Crystal, Theory, Remark, Result
melt-quenched amorphous (PbO)0.571(Bi2O3)0.143(TiO2)0.286, r²SCAN+rVV10, a learned potential made the glass, density 7.633 g/cc; Young's modulus E 42.5 GPa; average coordination number of the cations 4.83; mean bond length 2.240 Å; energy of formation from the elements -1.91 eV per atom
a-Cu55La31Al14, r2SCAN, a learned potential made the glass, density 6.655 g/cc; ⟨CN⟩ 11.3; mean bond length 3.008 Å; energy of formation from the elements -0.171 eV per atom
amorphous Si52K30Na18 oxide, r²SCAN+rVV10, a learned potential made the glass, density 2.347 g/cc; Young's modulus E 39.1 GPa; average coordination number of the cations 4.91; mean bond length 2.243 Å; energy of formation from the elements -2.71 eV per atom
a-Co68Zr17Fe15, r2SCAN, a learned potential made the glass, density 8.212 g/cc; ⟨CN⟩ 12.5; mean bond length 2.637 Å; energy of formation from the elements -0.0255 eV per atom